Q: What does BLYP give for LuCuO$_2$ [R-3m]?
A: The E$_f$ is -2.54 eV/atom.

Task: estimate the DFT-r2SCAN result for Pb$_2$SnS$_2$Se [P3m1].
Answer: E$_f$ -0.59 eV/atom

Task: estimate the PET-OMAD-S+D3(BJ) (machine-learned potential) result for Sc$_3$In$_3$ZrSe$_8$ [R-3m].
Answer: E$_f$ -1.20 eV/atom

Task: estimate the PET-OMAD-S (machine-learned potential) result for Y2PdCd [P4/mmm].
Answer: E$_f$ -0.63 eV/atom

Q: What does DFT-HSE06 give for In$_2$GaNSb$_2$ [P3m1] (remark: doubtful: it includes the strain energy of another functional's geometry)?
A: The E$_f$ is 0.18 eV/atom.

Task: estimate the DFT-r2SCAN result for LaAu$_2$ZnSi$_2$ [P-3m1].
Answer: E$_f$ -0.47 eV/atom

Q: What does SevenNet-l3i5 (machine-learned potential) give for Ta$_2$V$_3$C$_2$N$_3$ [P3m1]?
A: The E$_f$ is -0.72 eV/atom.

Task: estimate the DFT-HSE06 result for BiOF (bismuth oxide fluoride) [P6$_3$mc] (remark: doubtful: it includes the strain energy of another functional's geometry).
Answer: E$_f$ -1.62 eV/atom

Task: estimate the DFT-r2SCAN result for Rb$_2$SiH$_6$ [Fm-3m].
Answer: E$_f$ -0.26 eV/atom

Q: What does DFT-HSE06 give for InGa$_4$P$_3$As$_2$ [I-4m2]?
A: The E$_f$ is -0.44 eV/atom.

Task: estimate the DFT-HSE06 result for Mg$_2$CoZn$_3$ [R-3m].
Answer: E$_f$ 0.00 eV/atom

Task: estimate the SevenNet-0 (machine-learned potential) result for IrSbP [P21/c].
Answer: E$_f$ -0.51 eV/atom